DFT results

We ran ωB97M-V without VV10//ωB97X-D3(BJ) on gaseous MoBr(CO)2 (name: bromodicarbonylmolybdenum) (remark: a ground state's spin is unsure) and found that its magnitude of the dipole moment is 1.86 D. When gaseous SiMe3(hmds) (hmds: bis(trimethylsilyl)amido) is calculated with PBE0-D3(BJ), the magnitude of the dipole moment is 0.02 D, the HOMO eigenvalue is -6.81 eV, the computed ΔE_HOMO-LUMO is 6.50 eV, the ZPVE is 897.5 kJ mol⁻¹, the standard molar entropy at 298 K is 630 J/(mol K) and the harmonic wavenumber of the strongest infrared band is 945 cm⁻¹. When gaseous RuH(OB(OSiH3)2)(chd)(CO)2 (chd: 1,3-cyclohexadiene) is calculated with ωB97X-D3(BJ) (remark: a species has a lower, rearranged form), the permanent electric dipole moment (μ) is 5.64 D. When gaseous Ru(Si(OH)3)2(chd)(CO)2 (chd: 1,3-cyclohexadiene) is calculated with ωB97X-D3(BJ), the permanent electric dipole moment (μ) is 2.73 D. When the isolated neutral B–S diatomic system (lowest electronic state found, positive if the S end is positive) is calculated with scalar-relativistic r²SCAN, the dipole at 1.3 Å internuclear separation is 0.07 D and the dipole at 1.4 Å internuclear separation is -0.23 D. We ran ωB97M-V without VV10//ωB97X-D3(BJ) on gaseous Nb(NMe2)2 (name: bis(dimethylamido)niobium) and found that its magnitude of the dipole moment is 0.09 D. When gaseous NbBr4 (name: niobium tetrabromide) is calculated with ωB97M-V without VV10//ωB97X-D3(BJ), the magnitude of the dipole moment is 0.00 D. We ran ωB97M-V without VV10//ωB97X-D3(BJ) on gaseous SiCl2(thf) (name: dichloro(tetrahydrofuran)silicon) and found that its magnitude of the dipole moment is 6.35 D. When the isolated neutral Mn–Ba diatomic system (lowest electronic state found, positive if the Ba end is positive) is calculated with scalar-relativistic r²SCAN, the dipole at 2.2 Å internuclear separation is 5.47 D, the dipole at 2.4 Å internuclear separation is 5.33 D and the dipole at 2.6 Å internuclear separation is 5.56 D. When gaseous Rh(EtCp)(CO)2 is calculated with ωB97X-D3(BJ), the permanent electric dipole moment (μ) is 2.66 D. We ran PBE0-D3(BJ) on gaseous Zr(NMe2)3(SMe) and found that its magnitude of the dipole moment is 2.61 D, its HOMO eigenvalue is -5.95 eV, its computed ΔE_HOMO-LUMO is 5.47 eV, its ZPVE is 742.0 kJ mol⁻¹, its standard molar entropy at 298 K is 612 J/(mol K) and its harmonic wavenumber of the strongest infrared band is 2971 cm⁻¹. When gaseous SbCl2(OiPr) is calculated with PBE0-D3(BJ), the magnitude of the dipole moment is 1.64 D, the HOMO eigenvalue is -8.40 eV, the computed ΔE_HOMO-LUMO is 6.85 eV, the ZPVE is 263.8 kJ mol⁻¹, the standard molar entropy at 298 K is 423 J/(mol K) and the harmonic wavenumber of the strongest infrared band is 987 cm⁻¹.